First-principles data

Task: estimate the r²SCAN result for monoclinic NaBa$_3$Pu$_2$O$_9$ in Cm.
Answer: distance to the convex hull 42 meV atom⁻¹, atomisation energy per atom 5.56 eV/atom, density 7.34 g/cm^3 and ΔH$_f$ (incl. SOC) -3.002 eV/atom

Q: What does r²SCAN give for monoclinic YTiTaO$_6$ in P2$_1$/c?
A: The stiffness coefficient c$_{11}$ is 313 GPa, the stiffness coefficient c$_{12}$ is 149 GPa, the stiffness coefficient c$_{13}$ is 96.4 GPa, the stiffness coefficient c$_{22}$ is 315 GPa, the stiffness coefficient c$_{23}$ is 117 GPa and the stiffness coefficient c$_{33}$ is 218 GPa.